DFT results

ordered Hf0.5Zr0.5O2 in Pc, No. 7, Ga_Hf–Y_Hf, polar orthorhombic phase, Hf and Zr in alternate (001) planes, charge -1, spin 1/2, about C1 symmetry, nucleus: O with 2 Hf at 2.05 to 2.14 Å and 1 Zr at 2.16 Å, 4.98 Å from the atom with the most spin by r2SCAN on HSE06 geometries (remark: a lower, rearranged state exists; in a test radical the isotropic part was over 25% off the all-electron value) => isotropic ¹⁷O hyperfine coupling a -5.68 MHz, axial ¹⁷O hyperfine coupling b (A∥ = a + 2b) -5.28 MHz
amorphous In-Ga-Zn oxide (In:Ga:Zn = 1:4:1), O atom (of a hydroxyl; neighbours Ga at 1.98 Å (which has 5 O), In at 2.29 Å (6 O); H at 0.966 Å; 0.97 Å from the defect) at interstitial H (charge -1; as a hydroxyl; nearest metals Ga at 2.4 Å, Ga at 2.4 Å, Ga at 2.5 Å, In at 2.6 Å and Ga at 2.8 Å) by DFT-r2SCAN (remark: not checked against measurements; a learned potential made the glass; metals trap two of the electrons, and in HSE06 such forms are almost never as stable as charge +1; includes a lasting rearrangement of the glass; without the cell's charged background, about 0.2 eV higher per unit of positive charge; with the core hole its sign may differ) => initial-state O 1s binding-energy shift (relative to its element's mean in the defect-free film) 0.35 eV, initial-state O 1s binding-energy shift (relative to the same atom without the defect) 0.26 eV